Calculated properties

| Formula | Space group | Case | Method | Result |
|---|---|---|---|---|
| Pd5ZnAs | P4/mmm | - | vdW-DF3-opt1 | density of states within about 0.2 eV of the Fermi level 0.416 states/eV per atom |
| Pb2GeSi7 | Imm2 | on the lattice of Sn2GeSi7 | DFT (PBEsol) | density of states within about 0.2 eV of the Fermi level 0.091 states/eV per atom |
| Ca3Ag | P-6m2 | - | DFT (r2SCAN) | density of states within about 0.2 eV of the Fermi level 0.842 states/eV per atom; Drude plasma energy (mean over directions) 3.916 eV; Drude plasma energy (in the basal plane) 3.557 eV; Drude plasma energy (along c) 4.548 eV; resistivity times mean free path, ρλ (mean over directions) 19.44 10⁻¹⁶ Ω m²; resistivity times mean free path, ρλ (in the basal plane) 21.83 10⁻¹⁶ Ω m² |
| Ir5Pt intermetallic | P4/mmm | - | hybrid DFT (HSE06) | density of states within about 0.2 eV of the Fermi level 0.801 states/eV per atom |